At the r2SCAN meta-GGA level, rhombohedral RbMg4P3 (R-3m) shows a CBM effective mass of 0.36 m_0.

At the r2SCAN meta-GGA level, orthorhombic Ni4In (Imma) shows a net spin moment of 0.31 μB/atom.